Computed values

When the gas-phase dissociation GaMe3(OH2)⁺ → GaMe2(OH2) + CH3⁺ is calculated with ωB97M-V//ωB97X-D3(BJ) (remark: not checked against measurements), the dissociation energy at 0 K is 5.14 eV.

When the gas-phase dissociation InMe2(NHMe)⁻ → InMe2 + NHMe⁻ is calculated with ωB97M-V//ωB97X-D3(BJ) (remark: not checked against measurements), the dissociation energy at 0 K is 2.75 eV.

When the gas-phase dissociation MoOCl(OEt)⁺ → MoCl(OEt) + O⁺ is calculated with ωB97M-V//ωB97X-D3(BJ) (remark: not checked against measurements), the dissociation energy at 0 K is 12.22 eV.

When the gas-phase dissociation SnFCl⁻ → SnF⁻ + Cl is calculated with ωB97M-V//ωB97X-D3(BJ) (remark: not checked against measurements), the dissociation energy at 0 K is 4.33 eV.

When the dissociation of gaseous W(CO)₄(N₂)⁻ into W(CO)₄⁻ and N₂ is calculated with ωB97M-V//ωB97X-D3(BJ) (remark: not checked against measurements), the dissociation energy at 0 K is 0.97 eV.

When the gas-phase dissociation TiHF3⁺ (rearranged) → TiHF2 + F⁺ is calculated with ωB97M-V//ωB97X-D3(BJ) (remark: not checked against measurements), the dissociation energy at 0 K is 13.88 eV.

We ran ωB97M-V//ωB97X-D3(BJ) on the gas-phase dissociation InMe(NCO)⁺ → InMe + NCO⁺ (remark: not checked against measurements) and found that its dissociation energy at 0 K is 7.31 eV.

We ran ωB97M-V//ωB97X-D3(BJ) on the gas-phase reaction GeF₃(NH₂)⁻ → GeF₃ + NH₂⁻ (remark: not checked against measurements) and found that its dissociation energy at 0 K is 3.93 eV.

When the gas-phase dissociation TeMe(vinyl)⁻ (in loosely held pieces) → TeMe⁻ + C2H3 is calculated with ωB97M-V//ωB97X-D3(BJ) (remark: not checked against measurements; the ion is at best metastable), the dissociation energy at 0 K is 0.77 eV.

We ran ωB97M-V//ωB97X-D3(BJ) on W(N₂)⁺ formation via neutral loss of CO from W(CO)(N₂)⁺ in the gas phase (remark: not checked against measurements) and found that its dissociation energy at 0 K is 1.70 eV.

We ran ωB97M-V//ωB97X-D3(BJ) on the PtF₂⁺ + F dissociation pathway of isolated PtF₃⁺ (remark: not checked against measurements; a ground state's spin is unsure) and found that its dissociation energy at 0 K is 1.90 eV.

We ran ωB97M-V//ωB97X-D3(BJ) on the gas-phase dissociation NbO(OMe)2⁻ → NbO(OMe) + OCH3⁻ (remark: not checked against measurements) and found that its dissociation energy at 0 K is 4.26 eV.